[HISS] O interstitial near the amorphous Al2O3/bixbyite In2O3(001) interface, 0.0 Å into the amorphous Al2O3 from interface 2, bonded to 2 Al + 1 O at charge +2, bonded to 4 In at charge -2 (remark: one site in one model; a metastable level in HSE06; the defect moves or rebonds away from this site; its depth differs with its charge; the same calculation in HSE06 missed its lab check): ε(-1/-2) − E_VBM of bixbyite In2O3 = 2.66 eV